First-principles data

DFT (PBEsol) run on cubic W [Im-3m], [0-11] step (for a miscut toward (100)) on the (211) surface, unreconstructed, one layer high (remark: the same calculation in r2SCAN+rVV10 missed its lab check; depends on the convention for the terraces' area, here their perpendicular projection) finished: isolated-ledge energy per unit length extrapolated from vicinal surfaces with 4.6–15.5 Å wide terraces = 150.5 meV/Å